[RPBE ΔSCF on r²SCAN+rVV10 geometries] W(110), with half a layer of O in threefold hollows (2×1), surface W atom (bonded to 2 O and 10 W, and to N of the adsorbate; 1.1 Å below the adsorbate-free surface's top heavy atom) beside the adsorbed product of the step SiMe3(NMe2) → SiMe3* + NMe2*, coverage 0.88 per nm² (remark: its lab check passed, but had no case like this; the product may have lower forms): binding energy of the W 4f7/2 photoemission line (zero at the Fermi level, calibrated using one measured line) = 31.78 eV, ΔE_B(W 4f7/2) relative to the substrate line = 0.39 eV